{"formula": "HgCdTe2", "sg": "P-4m2, no. 115", "xc": "SevenNet-l3i5+D3(BJ) (machine-learned potential)", "largest normal-mode wavenumber at the simulation cell's Brillouin-zone center [1/cm]": 150.6, "formation energy referenced to the F-43m phases of HgTe and CdTe [meV/atom]": 3.855}